DFT results

* hexagonal La₂O₃ [P3̄m1], Ge_{La}-F_{O} pair, net charge +2, on the oxygen lattice site with 6 O–La bonds of 2.73 Å: DFT-r2SCAN (remark: such values missed their lab check, which had only other elements) initial-state La 3d core-level binding-energy shift relative to the perfect crystal, averaged over 2 atoms 2.9 Å from the defect center 0.47 eV, initial-state La 3d core-level binding-energy shift relative to the perfect crystal, averaged over 2 atoms 3.3 Å from the defect center 0.28 eV, initial-state La 3d BE shift vs. pristine bulk (one atom at 4.2 Å from the defect center, lower-valued of 2 distinct environments there) 0.18 eV, initial-state La 3d core-level shift (CLS, binding-energy scale) from pristine bulk for one atom in the shell 4.2 Å from the defect center, higher in value of the shell's 2 site classes 0.29 eV, initial-state La 3d core-level binding-energy shift relative to the perfect crystal, averaged over 2 atoms 5.0 Å from the defect center 0.37 eV